Calculated properties

When Nb3B4 [Immm] (-2.4% isotropic strain within the (100) plane) is calculated with PBEsol, the wavenumber of the lowest-lying optical phonon at the Brillouin zone centre (negative if imaginary) is 202.6 cm^-1. We ran MACE-MPA-0+D3(BJ) (machine-learned potential) on AlPTeSe3 [P1] and found that its bulk elastic modulus is 27 GPa.